DFT results

At the r2SCAN level, the (12-32) surface of La3TbO6 in R-3 shows a surface energy σ of 1.1 J m⁻².
At the HSE06 level, Zn3Te2Se in Cc shows a calculated bandgap of 2.2 eV.